{"compound": "monoclinic Sc4O4(OH)3F", "space_group": "Cm, No. 8", "system": "wavelength: 1064", "method": "crystal optics for second-harmonic generation (r2SCAN's bands, shifted to HSE06's gap)", "walk-off angle along the optimal phase-matching direction at 1064 nm [deg]": 1.4, "birefringence at 1064 nm": 0.089, "shortest phase-matching SHG output wavelength [nm]": 291}
{"compound": "tetragonal Li2Tl2SiO4", "space_group": "I-42m, No. 121", "system": "wavelength: 1064", "method": "crystal optics for second-harmonic generation (r2SCAN's bands, shifted to HSE06's gap)", "walk-off angle along the optimal phase-matching direction at 1064 nm [deg]": 1.6, "birefringence at 1064 nm": 0.081, "shortest phase-matching SHG output wavelength [nm]": 502}
{"compound": "orthorhombic Li6TiSi2O9", "space_group": "Cmc21, No. 36", "system": "wavelength: 1064", "method": "crystal optics for second-harmonic generation (r2SCAN's bands, shifted to HSE06's gap)", "walk-off angle along the optimal phase-matching direction at 1064 nm [deg]": 0.6, "birefringence at 1064 nm": 0.028, "shortest phase-matching SHG output wavelength [nm]": 419}
{"compound": "triclinic Tl2V4O10(TeO3)", "space_group": "P1, No. 1", "system": "wavelength: 1064", "method": "crystal optics for second-harmonic generation (r2SCAN's bands, shifted to HSE06's gap)", "walk-off angle along the optimal phase-matching direction at 1064 nm [deg]": 11.5, "birefringence at 1064 nm": 0.347, "shortest phase-matching SHG output wavelength [nm]": 467}
{"compound": "trigonal CaOsBeH6", "space_group": "P3m1, No. 156", "system": "wavelength: 1064", "method": "crystal optics for second-harmonic generation (PBE's bands, shifted to HSE06's gap)", "walk-off angle along the optimal phase-matching direction at 1064 nm [deg]": 6.3, "birefringence at 1064 nm": 0.220, "shortest phase-matching SHG output wavelength [nm]": 301}
{"compound": "triclinic Cd2B5O9I·H2O", "space_group": "P1, No. 1", "system": "wavelength: 1064", "method": "crystal optics for second-harmonic generation (r2SCAN's bands, shifted to HSE06's gap)", "walk-off angle along the optimal phase-matching direction at 1064 nm [deg]": 1.1, "birefringence at 1064 nm": 0.042, "shortest phase-matching SHG output wavelength [nm]": 443}
{"compound": "orthorhombic PbMgF4", "space_group": "Cmc21, No. 36", "system": "wavelength: 1064", "method": "crystal optics for second-harmonic generation (r2SCAN+rVV10's bands, shifted to HSE06's gap)", "walk-off angle along the optimal phase-matching direction at 1064 nm [deg]": 1.8, "birefringence at 1064 nm": 0.059, "shortest phase-matching SHG output wavelength [nm]": 318}
{"compound": "orthorhombic BaPbTi2O6", "space_group": "Amm2, No. 38", "system": "wavelength: 1064", "method": "crystal optics for second-harmonic generation (r2SCAN's bands, shifted to HSE06's gap)", "walk-off angle along the optimal phase-matching direction at 1064 nm [deg]": 2.8, "birefringence at 1064 nm": 0.118, "shortest phase-matching SHG output wavelength [nm]": 432}
{"compound": "monoclinic WTeO5", "space_group": "P21, No. 4", "system": "wavelength: 1064", "method": "crystal optics for second-harmonic generation (r2SCAN's bands, shifted to HSE06's gap)", "walk-off angle along the optimal phase-matching direction at 1064 nm [deg]": 5.8, "birefringence at 1064 nm": 0.212, "shortest phase-matching SHG output wavelength [nm]": 363}
{"compound": "triclinic RbHTeO3", "space_group": "P1, No. 1", "system": "wavelength: 1064", "method": "crystal optics for second-harmonic generation (r2SCAN's bands, shifted to HSE06's gap)", "walk-off angle along the optimal phase-matching direction at 1064 nm [deg]": 4.3, "birefringence at 1064 nm": 0.137, "shortest phase-matching SHG output wavelength [nm]": 263}
{"compound": "tetragonal HgV2TeO8", "space_group": "P-4, No. 81", "system": "wavelength: 1064", "method": "crystal optics for second-harmonic generation (r2SCAN's bands, shifted to HSE06's gap)", "walk-off angle along the optimal phase-matching direction at 1064 nm [deg]": 3.7, "birefringence at 1064 nm": 0.111, "shortest phase-matching SHG output wavelength [nm]": 393}
{"compound": "rhombohedral NaBiTi2O6", "space_group": "R3, No. 146", "system": "wavelength: 1064", "method": "crystal optics for second-harmonic generation (r2SCAN's bands, shifted to HSE06's gap)", "walk-off angle along the optimal phase-matching direction at 1064 nm [deg]": 5.3, "birefringence at 1064 nm": 0.194, "shortest phase-matching SHG output wavelength [nm]": 372}